Formula & Symmetry & Theory & Elastic constant (C44) [GPa] & Elastic constant (C55) [GPa] & Elastic constant (C66) [GPa] \\
\hline
Zn-Al compound Zn$_{3}$Al$_{13}$ & Amm2 & r²SCAN & 48.4 & 39.9 & 40.1 \\